DFT results

r2SCAN+rVV10 gives the reaction Ru(EtCp)(NC4H4) → Ru(EtCp)* + NC4H4* (Ru(EtCp)(NC4H4) = (ethylcyclopentadienyl)(pyrrolyl)ruthenium) on clean (001) surface of C54-type TiSi2 (surface cell area 1.57 nm²) (remark: the slab has a lower form) a d_TS(Ru–N) of the bond cleaved in the reaction of 2.85 Å, a smallest of the 4 scissile ruthenium–carbon bond distances at the transition state of 3.51 Å, a longest ruthenium–carbon distance in the transition state among the 4 such bonds broken in the reaction of 4.60 Å and a lower bound on the imaginary frequency of the transition state of 130 cm-1.